Calculated properties

HSE06 hybrid DFT gives the Se–O complex (Se_Si–O_i) in Si (silicon) (lowest formation energy configuration for each q) a ΔV_rel (q = +2, EF = EV) of 16.9 Å^3, a V_rel (q = +2, EF = CBM) of 11.2 Å^3, a minimum dE_f/dε over defect orientations for biaxial tensile strain in the (001) plane, q = +2, EF at the VBM of -132 meV/%, a maximum dE_f/dε over defect orientations for biaxial tensile strain in the (001) plane, q = +2, EF at the VBM of -125 meV/%, a rate of change of the formation energy with uniaxial-stress tensile strain along [110], q = +2, Fermi energy at the valence band edge, lowest value over orientations of -114 meV/% and a max ∂E_form/∂ε for [110] uniaxial stress, tension positive, maximum taken over orientations, charge state q = +2, εF = VBM of -10 meV/%.
HSEsol gives the Ga–Ga complex (Ga_Ge–Ga_Ge) in rutile germanium dioxide (P4_2/mnm, #136) (lowest formation energy configuration for each q) (remark: not checked against measurements) a ΔV_rel (q = -1, EF = EV) of 6.3 Å^3 and a V_rel (q = -1, EF = CBM) of -2.0 Å^3.
DD-r²SCAN predicts that the Ca–Ge complex (Ca_Ga–Ge_Ga) in GaN (gallium nitride) (lowest formation energy configuration for each q) (remark: not checked against measurements) has a ΔV_rel (q = +1, EF = EV) of 10.2 Å^3, a V_rel (q = +1, EF = CBM) of 16.2 Å^3, a dE_f/dε_∥ ((001) biaxial strain, tension positive, charge state +1, EF = E_VBM) of -250 meV/%, a rate of change of the formation energy with uniaxial-stress tensile strain along [100], q = +1, Fermi energy at the valence band edge, lowest value over orientations of -86 meV/% and a max ∂E_form/∂ε for [100] uniaxial stress, tension positive, maximum taken over orientations, charge state q = +1, εF = VBM of -81 meV/%.
DD-r²SCAN predicts that the La–N complex (La_Hf–N_O) in HfZrO4 (HZO) (Pc, #7) (chemically ordered alloy, most stable configuration at every charge state) (remark: not checked against measurements) has a ΔV_rel (q = +2, EF = EV) of 17.0 Å^3, a V_rel (q = +2, EF = CBM) of 21.4 Å^3, a dE_f/dε_∥ ((001) biaxial strain, tension positive, charge state +2, EF = E_VBM) of -391 meV/% and a formation energy strain slope, uniaxial tension ∥ [100], q = +2, EF − E_VBM = 0 of -171 meV/%.
HSE06 hybrid DFT predicts that the Ga–vacancy complex (Ga_Ca–V_Ca) in fluorite calcium fluoride (lowest-energy structure on the migration pathway) (remark: a rival form or path lies close; not checked against measurements) has a ΔV_rel (q = -1, EF = EV) of 11.1 Å^3 and a V_rel (q = -1, EF = CBM) of -1.1 Å^3.
DD-r²SCAN gives the La–Mg complex (La_Hf–Mg_Hf) in o-hafnium oxide (Pca2_1, #29) (lowest formation energy configuration for each q) (remark: not checked against measurements) a ΔV_rel (q = -1, EF = EV) of 11.6 Å^3, a V_rel (q = -1, EF = CBM) of 9.8 Å^3, a dE_f/dε_∥ ((001) biaxial strain, tension positive, charge state -1, EF = E_VBM) of -171 meV/% and a formation energy strain slope, uniaxial tension ∥ [100], q = -1, EF − E_VBM = 0 of -48 meV/%.
DD-r²SCAN predicts that Tc on Ga's site in zinc-blende GaAs (F-43m) (in its lowest form at each charge) has a relaxation volume in charge state 0 of -1.6 Å^3, a formation energy sensitivity to equibiaxial tensile strain in the (001) plane for the defect with charge 0, ∂E_form/∂ε of 8 meV/% and a dE_f/dε (uniaxial stress ∥ [110], tensile ε > 0, q = 0) of 4 meV/%.
HSE06 hybrid DFT predicts that the B–Sn complex (B_Si–Sn_Si) in α-quartz silica (P3_221, #154) (lowest formation energy configuration for each q) (remark: not checked against measurements) has a ΔV_rel (q = -1, EF = EV) of -3.0 Å^3, a V_rel (q = -1, EF = CBM) of -19.8 Å^3, a dE_f/dε_∥ ((001) biaxial strain, tension positive, charge state -1, EF = E_VBM) of -3 meV/%, a rate of change of the formation energy with uniaxial-stress tensile strain along [100], q = -1, Fermi energy at the valence band edge, lowest value over orientations of -27 meV/% and a max ∂E_form/∂ε for [100] uniaxial stress, tension positive, maximum taken over orientations, charge state q = -1, εF = VBM of 39 meV/%.
r2SCAN meta-GGA predicts that P migration by the interstitial mechanism in ZrSi2 (Cmcm) (at rest P takes a site of Si and pushes that atom out, at the highest saddle for diffusion along [100], P next to 5 Si and 2 Zr) (remark: rough, from a coarse k-mesh) has a relaxation volume of 19.4 Å^3.
HSE06 hybrid DFT gives Tc on Sn's site in rutile SnO2 (P42/mnm) (in its lowest form at each charge) (remark: not checked against measurements) a ΔV_rel (q = +1, EF = EV) of -5.0 Å^3 and a V_rel (q = +1, EF = CBM) of 3.8 Å^3.
DD-r²SCAN predicts that the Ca–Sn complex (Ca_Ga–Sn_Ga) in monoclinic gallium oxide (lowest formation energy configuration for each q) (remark: not checked against measurements) has a relaxation volume in charge state 0 of 17.8 Å^3, a formation energy sensitivity to equibiaxial tensile strain in the (001) plane for the defect with charge 0, ∂E_form/∂ε of -333 meV/% and a dE_f/dε (uniaxial stress ∥ [100], tensile ε > 0, q = 0) of -66 meV/%.
DFT (PBEsol) gives the Ge interstitial in ZrSiO4 (zirconium silicate) (I4_1/amd, #141) (lowest-energy structure on the migration pathway) (remark: a rival form or path lies close; not checked against measurements) a relaxation volume in charge state 0 of 13.0 Å^3.
HSE06 hybrid DFT gives B on Be's site next to F on O's site in wurtzite BeO (P63mc) (in its lowest form at each charge) (remark: not checked against measurements) a ΔV_rel (q = -1, EF = EV) of 10.7 Å^3, a V_rel (q = -1, EF = CBM) of 2.7 Å^3, a dE_f/dε_∥ ((001) biaxial strain, tension positive, charge state -1, EF = E_VBM) of -339 meV/%, a rate of change of the formation energy with uniaxial-stress tensile strain along [100], q = -1, Fermi energy at the valence band edge, lowest value over orientations of -147 meV/% and a max ∂E_form/∂ε for [100] uniaxial stress, tension positive, maximum taken over orientations, charge state q = -1, εF = VBM of -93 meV/%.
HSE06 hybrid DFT gives the Be–N complex (Be_Si–N_C) in 4H-silicon carbide (lowest formation energy configuration for each q) (remark: not checked against measurements) a ΔV_rel (q = -1, EF = EV) of -3.8 Å^3, a V_rel (q = -1, EF = CBM) of -4.1 Å^3, a dE_f/dε_∥ ((001) biaxial strain, tension positive, charge state -1, EF = E_VBM) of 149 meV/% and a formation energy strain slope, uniaxial tension ∥ [100], q = -1, EF − E_VBM = 0 of 59 meV/%.
DFT (PBEsol) predicts that the Cr interstitial in sinoite (disilicon dinitride oxide) (lowest-energy structure on the migration pathway) (remark: a rival form or path lies close; not checked against measurements) has a ΔV_rel (q = +2, EF = EV) of -10.2 Å^3 and a V_rel (q = +2, EF = CBM) of 10.6 Å^3.
DD-r²SCAN gives the C–Ti complex (C_Si–Ti_Si) in beta-silicon nitride (P6_3/m, #176) (lowest formation energy configuration for each q) (remark: not checked against measurements) a relaxation volume in charge state 0 of -4.4 Å^3, a formation energy sensitivity to equibiaxial tensile strain in the (001) plane for the defect with charge 0, ∂E_form/∂ε of 145 meV/%, a lowest slope of formation energy vs. tensile strain among defect orientations, uniaxial stress along [100], charge 0 of -41 meV/% and a rate of change of the formation energy with uniaxial-stress tensile strain along [100], q = 0, highest value over orientations of 87 meV/%.
DD-r²SCAN predicts that the Ti–vacancy complex (Ti_Zr–V_O) in m-zirconia (lowest formation energy configuration for each q) (remark: not checked against measurements) has a relaxation volume in charge state 0 of -4.0 Å^3.
r2SCAN meta-GGA gives the N–vacancy complex (N_i–V_Al) in TiAl2 (Cmmm, #65) (Al vacancy on Wyckoff position 4j, cell setting a < b) an Ω_rel (supercell size: 216 sites) of 0.4 Å^3, a separation between the defect atom and its nearest Al neighbour of 1.94 Å, a d(N–vac) of 2.12 Å and a Bader charge on the N point-defect atom of -2.22 e.
HSEsol gives the In–vacancy complex (In_Zn–V_Zn) in ZnO (zinc oxide) (lowest formation energy configuration for each q) (remark: not checked against measurements) a ΔV_rel (q = +1, EF = EV) of 9.6 Å^3, a V_rel (q = +1, EF = CBM) of 11.9 Å^3, a dE_f/dε_∥ ((001) biaxial strain, tension positive, charge state +1, EF = E_VBM) of -165 meV/%, a rate of change of the formation energy with uniaxial-stress tensile strain along [100], q = +1, Fermi energy at the valence band edge, lowest value over orientations of -48 meV/% and a max ∂E_form/∂ε for [100] uniaxial stress, tension positive, maximum taken over orientations, charge state q = +1, εF = VBM of -44 meV/%.
DD-r²SCAN gives the Al–S complex (Al_Ge–S_Ge) in Ge (germanium) (lowest formation energy configuration for each q) a ΔV_rel (q = +1, EF = EV) of 2.4 Å^3, a V_rel (q = +1, EF = CBM) of 10.2 Å^3, a dE_f/dε_∥ ((001) biaxial strain, tension positive, charge state +1, EF = E_VBM) of -15 meV/%, a rate of change of the formation energy with uniaxial-stress tensile strain along [110], q = +1, Fermi energy at the valence band edge, lowest value over orientations of -13 meV/% and a max ∂E_form/∂ε for [110] uniaxial stress, tension positive, maximum taken over orientations, charge state q = +1, εF = VBM of -1 meV/%.
DD-r²SCAN gives the Zn–Zr complex (Zn_In–Zr_In) in c-indium oxide (lowest formation energy configuration for each q) (remark: not checked against measurements) a relaxation volume in charge state 0 of -4.3 Å^3, a min. slope of formation energy vs. (001) biaxial tensile strain across orientational variants of the defect, charge 0 of 42 meV/%, an upper bound over defect orientations of the formation energy change per unit tensile biaxial strain in the (001) plane, defect charge 0 of 60 meV/%, a lowest slope of formation energy vs. tensile strain among defect orientations, uniaxial stress along [110], charge 0 of 12 meV/% and a rate of change of the formation energy with uniaxial-stress tensile strain along [110], q = 0, highest value over orientations of 29 meV/%.
HSE06 hybrid DFT gives the S–vacancy complex (S_As–V_Ga) in CuAu-I ordered GaInAs2 (P-4m2, #115) (chemically ordered alloy, most stable configuration at every charge state) (remark: not checked against measurements) a relaxation volume in charge state 0 of -6.7 Å^3, a formation energy sensitivity to equibiaxial tensile strain in the (001) plane for the defect with charge 0, ∂E_form/∂ε of -17 meV/%, a strain coefficient of the formation energy (tension positive) for uniaxial loading along [100] of the tetragonal cell with free lateral relaxation, most negative or least positive over orientations, charge 0 of -32 meV/% and a strain coefficient of the formation energy (tension positive) for uniaxial loading along [100] of the tetragonal cell with free lateral relaxation, most positive over orientations, charge 0 of 15 meV/%.
r2SCAN meta-GGA gives interstitial Br in HfN (Fm-3m) (most stable site, Br takes a site of N and pushes that atom out, Br next to 4 N and 6 Hf, host N displaced off the lattice sites) (remark: rough, from a coarse k-mesh) a relaxation volume of 28.1 Å^3.
r2SCAN meta-GGA predicts that the N–Sn complex (N_C–Sn_C) in cubic diamond (carbon) (lowest formation energy configuration for each q) has a ΔV_rel (q = -1, EF = EV) of 18.8 Å^3, a V_rel (q = -1, EF = CBM) of 18.0 Å^3, a minimum dE_f/dε over defect orientations for biaxial tensile strain in the (001) plane, q = -1, EF at the VBM of -1099 meV/%, a maximum dE_f/dε over defect orientations for biaxial tensile strain in the (001) plane, q = -1, EF at the VBM of -645 meV/%, a rate of change of the formation energy with uniaxial-stress tensile strain along [110], q = -1, Fermi energy at the valence band edge, lowest value over orientations of -645 meV/% and a max ∂E_form/∂ε for [110] uniaxial stress, tension positive, maximum taken over orientations, charge state q = -1, εF = VBM of -237 meV/%.